With SCAN, we obtain for the Ac1 H1 O1(110) surface in #216 (8.3 Å thin film) an electron affinity (EA) of 0.68 eV.
Calculations on copper on the nickel site (Cu_Ni) (site 2 of 3) in Ge3 Ni4 Y2 Zn1 in #21 (on 1 of 12 sublattice sites) with r2SCAN+rVV10 yield a DOS within ~0.4 eV of E_F of 0.598 states/eV per atom.
With HSE06, we obtain for a neutral B-on-Al antisite in Ti3AlB4 in Pmmm (32-atom cell) a DOS within ~0.4 eV of E_F of 0.295 states/eV per atom.
With r2SCAN+D3(BJ)+SOC, we obtain for a neutral silicon vacancy (V_Si) (site 2 of 2) in Ge1 Pd4 Pt2 Si2 in #1 (27-atom host supercell) a DOS within ~0.4 eV of E_F of 0.337 states/eV per atom.